Simulation summary

Crystal; Space group; Case; Theory; Remark; Result; experiment
monoclinic Hf3N4; C2/m, #12; (001)-oriented surface, thickness t = 16.2 Å; HSEsol; -; calculated E_g (direct) 2.121 eV; "bulk Hf3N4 (cubic Th3P4 type, I-43d): band gap 1.8 eV (nearly direct; spectroscopy combined with theory, soft X-ray spectroscopy)"
cubic NiLiH3; Pm-3m, #221; -; DFT-PBEsol; -; lattice constant a 3.209 Å; -
orthorhombic SnAg2Te3; Cmc21, #36; (110)-oriented surface, thickness t = 6.7 Å; DFT (r2SCAN); -; IP 5.3 eV; -
rhombohedral InLi2RbCl6; R-3, #148; -; mBEEF; -; calculated bandgap 4.8 eV; -
monoclinic OsRuTe4; P2/m, #10; (110)-oriented surface, thickness t = 12.8 Å; hybrid DFT (HSE06); -; IP 5.0 eV; -
cubic ZnAuPd2; Fm-3m, #225; (110)-oriented surface, thickness t = 4.4 Å; DFT (r2SCAN); -; work function φ 5.0 eV; -
Ga8P6AsSb; Amm2; neutral Ga vacancy (next to 1 As, 2 P and 1 Sb), 32-atom cell, from the pure elements; optB88-vdW; doubtful: it includes the strain energy of another functional's geometry; E_form 2.0 eV; -
Nb5Si3; P63/mcm; W substituting for Si, 8.33% W; r2SCAN+SOC; -; DOS within ~0.4 eV of E_F 0.610 states/eV per atom; -
tetragonal Al3Fe2Mn; P4/mmm, #123; (101)-oriented surface, thickness t = 10.8 Å; DFT (r2SCAN); -; "DOS within ~0.2 eV of E_F 0.570 states/eV per atom; spin polarization ratio near the Fermi energy -1.89 %; maximum atom-resolved spin moment 3.539 μB"; -
trigonal InBPSb; P3m1, #156; -; PET-OMAD-S (machine-learned potential); -; atomic volume 21 Å³ per atom; -
orthorhombic PdZrSb; Pnma, #62; (001)-oriented surface, thickness t = 4.0 Å; HISS; -; calculated bandgap 0.0 eV; -
rhombohedral ordered InTe0.5Se0.5; R-3m, #166; point defect P_Se, 1 out of 7; DFT-PBEsol; -; DOS within ~0.4 eV of E_F 0.429 states/eV per atom; -
PdNi2Au3Sn6; P-3m1; (10-10) surface, 10.7 Å film; HSEsol; -; calculated bandgap 0.0 eV; -
tetragonal Ru3Nb5; P4/mmm, #123; (110)-oriented surface, thickness t = 9.0 Å; DFT (r2SCAN); -; surface energy γ 2.3 J/m^2; -
trigonal Al6N5P; P31m, #157; point defect C_P, 1 out of 6; DFT (r2SCAN); -; "lattice constant a 5.582 Å; lattice parameter c 5.126 Å; mean dopant–neighbour distance over the 4 closest atoms 2.017 Å; volumetric strain based on volume per atom -1.392 %"; -
trigonal ZrHfC; P3m1, #156; point defect V_C⁰, cell size N_atoms = 27; DFT (r2SCAN); -; DOS within ~0.4 eV of E_F 0.740 states/eV per atom; -
hexagonal Ir3VCa2; P63/mmc, #194; -; DFT (r2SCAN); -; "lattice constant a 5.535 Å; lattice parameter c 7.917 Å; crystal density 11.19 g/cm^3; average nearest-neighbour interatomic distance 2.666 Å; separation of the closest pair of atoms 2.561 Å"; -
ScIn3GaN5; Imm2; (100) surface, 5.2 Å film; HISS; doubtful: the cells may differ in a second way, such as a distortion that only some of them made, so their differences needn't come from the stated change; IP 5.1 eV; -
monoclinic FeHf2Si2; C2/m, #12; -; DFT (r2SCAN); -; "lattice constant a 9.714 Å; cell length b 3.880 Å; lattice parameter c 9.333 Å"; -
cubic YMg3; Pm-3m, #221; point defect V_Y⁰, cell size N_atoms = 32; DFT-PBEsol; doubtful; DOS within ~0.4 eV of E_F 0.811 states/eV per atom; -
orthorhombic SnGa3Ba2; Pmm2, #25; point defect V_Ba⁰ (next to 10 Ga and 2 Sn), 24-atom supercell, elemental reference states; OFR2; doubtful: it includes the strain energy of another functional's geometry; E_form 3.1 eV; -
monoclinic CuNiLa2Ge4; C2, #5; -; GAM; -; DOS within ~0.4 eV of E_F 0.418 states/eV per atom; -
Ca2Pt3Zn; R-3m; neutral H interstitial, 24-atom cell; vdW-DF3-opt2; -; DOS within ~0.4 eV of E_F 0.344 states/eV per atom; -
Sc6Sn2O; -; (0001) film, about 10 Å thick (on the ordered crystal's own axes); DFT (r2SCAN); -; work function φ 3.8 eV; -
K2Pt; Fm-3m; (311) surface, 11.3 Å film; DFT (r2SCAN); -; calculated bandgap 0.9 eV; -
rhombohedral AuPt2Ru; R-3m, #166; (11-20)-oriented surface, thickness t = 6.9 Å; DFT-PBEsol; -; work function φ 5.1 eV; -
Ta5Mo3; Pmm2; neutral Ta-on-Mo antisite (next to 4 Mo and 4 Ta), 32-atom cell; MS-PBEl; -; DOS within ~0.4 eV of E_F 0.920 states/eV per atom; -
tetragonal Sn4CdSe5; I4/mmm, #139; (001)-oriented surface, thickness t = 14.7 Å; DFT (r2SCAN); -; DOS within ~0.2 eV of E_F 0.110 states/eV per atom; -
Cs2PtH4; P42/mnm; (100) surface, 6.1 Å film; HSE12s; doubtful: it includes the strain energy of another functional's geometry; surface energy γ 0.2 J/m^2; -
rhombohedral GaAl4Zn3; R-3m, #166; -; hybrid DFT (HSE06); -; E_form 0.0 eV atom⁻¹; -
At; -; Te substituting for At in a sheet, 1 in 32; DFT (LDA); -; "total spin moment m_s of the cell 1 μB; maximum atom-resolved spin moment 0.468 μB"; -
monoclinic ordered Hg0.25Zn0.75Se0.125S0.875; Cm, #8; pair in the close arrangement; WC; doubtful: it includes the strain energy of another functional's geometry; defect–defect interaction energy (negative if attractive) 0.075 eV; -